{"formula": "KTaS2", "sg": "#194", "xc": "DFT-r2SCAN", "E_form [eV/atom]": -1.33}
{"formula": "UGa2Al", "sg": "#123", "xc": "DFT-r2SCAN", "E_form [eV/atom]": -0.36}
{"formula": "NaMnFeH7", "sg": "#44", "xc": "DFT-PBE", "E_form [eV/atom]": 0.11}
{"formula": "tetragonal Cu2S", "xc": "r²SCANh", "E_form [eV/atom]": -0.26, "expt.": "Cu2S (chalcocite, P21/c): formation enthalpy = -79.5 kJ/mol (298.15 K)"}
{"formula": "Ag2BaSnSe4", "sg": "#23", "xc": "DFT-PBE", "E_form [eV/atom]": -0.74}
{"formula": "K3Fe4S6", "sg": "#12", "xc": "DFT-r2SCAN", "E_form [eV/atom]": -0.97}
{"formula": "RbSnI3", "sg": "#63", "xc": "DFT-r2SCAN", "E_form [eV/atom]": -1.02}
{"formula": "Na11Pt2Au7", "sg": "#12", "xc": "DFT-r2SCAN", "E_form [eV/atom]": -0.31}
{"formula": "Rb3U4O13", "sg": "#63", "xc": "r²SCAN+U", "E_form [eV/atom]": -2.96}
{"formula": "LiTaWO6", "sg": "Immm", "xc": "DFT-r2SCAN", "E_form [eV/atom]": -2.58}
{"formula": "PbZnF6", "sg": "R-3", "xc": "r²SCAN+rVV10", "E_form [eV/atom]": -2.32}
{"formula": "CuMoO4", "sg": "P-1", "xc": "DFT-r2SCAN", "E_form [eV/atom]": -1.62}